Computed values

gaseous C3F3 (name: trifluoropropargyl radical) was studied in ωB97X-D3(BJ), where its minimum Hirshfeld atomic spin population ρs(C) equals -0.06 and its highest Hirshfeld spin population among the carbon atoms equals 0.55. gaseous c-C3F6⁺ (doublet, rearranged, cation of: hexafluorocyclopropane) was studied in ωB97X-D3(BJ), where its minimum Hirshfeld atomic spin population ρs(C) equals 0.06 and its highest Hirshfeld spin population among the carbon atoms equals 0.30. gaseous C2Cl4⁻ (doublet, anion of: tetrachloroethylene) was studied in ωB97X-D3(BJ), where its minimum Hirshfeld atomic spin population ρs(C) equals 0.03 and its highest Hirshfeld spin population among the carbon atoms equals 0.46. Within ωB97X-D3(BJ), gaseous C6F14⁺ (doublet, cation of: perfluorohexane) is found to have a minimum Hirshfeld atomic spin population ρs(C) of 0.03 and a highest Hirshfeld spin population among the carbon atoms of 0.14.